wurtzite gallium nitride, pair made of substitutional lithium on the gallium site and a hydrogen interstitial (Li_Ga–H_i), charge +1, spin 1, about Cs symmetry, nucleus: Ga with 4 N at 1.93 to 1.95 Å, 1.95 Å from the atom with the most spin, mean of 2 alike, the higher in isotropic coupling's size of 2 such; PBEsol on HSE06 geometries; quadrupole coupling eQVzz/h of ⁶⁹Ga: 8.79 MHz; net spin on the atom (in its Voronoi cell): 0.000 electrons
monoclinic gallium oxide, substitutional vanadium on the gallium site, charge +1, spin 1/2, on the Ga site with 6 O at a mean 2.00 Å, about Cs symmetry, nucleus: Ga with 4 O at 1.82 to 1.87 Å, 3.32 Å from the atom with the most spin, mean of 2 alike; HSE06; quadrupole coupling eQVzz/h of ⁶⁹Ga: 17.6 MHz; field-gradient asymmetry η: 0.10; net spin on the atom (in its Voronoi cell): 0.004 electrons; net s spin on the atom (in its PAW sphere): 0.002 electrons; net p spin on the atom (in its PAW sphere): 0.003 electrons